GGA-PBEsol predicts that Ga3Al3P4Sb2 [No. 25] has a lattice constant a of 4.011 Å, a lattice parameter b of 12.05 Å and a cell length c of 5.669 Å.
LDA gives the (100) surface of SrScSi4 [I-4m2] (4.2 Å film) a work function of 3.41 eV.
GGA-PBEsol gives a neutral Hf vacancy (site 3 of 3) in Hf5NbC6 [P-3m1] (48-atom cell, from the pure elements) a defect formation enthalpy ΔH_f of 8.56 eV.
GGA-PBEsol gives Ni3S2(0001) surface [No. 155] (7.0 Å film) a work function of 5.34 eV.